DFT results

monoclinic AlBO8P2 (space group C2, No. 5); r²SCAN; mass per unit volume: 2.69 g cm⁻³; energy above the convex hull of competing phases: 33 meV atom⁻¹; atomization energy per atom: 5.91 eV atom⁻¹
MgZrOsSn (space group F-43m); r²SCAN; total magnetic moment per atom: 0.00 μB/atom
orthorhombic K2MnSe2 (space group Ibam, No. 72); r2SCAN+rVV10; largest atom-resolved magnetic moment: 4.16 μ_B; saturation magnetic polarisation J_s: 0.00 T; lowest energy among non-FM spin configurations, referenced to FM: -170 meV per magnetic atom
RbCoF3 (space group Pm-3m); spin-polarised G₀W₀@HSE06; separation between the conduction band edge and the lowest unoccupied d level in G₀W₀ starting from HSE06: 0.17 eV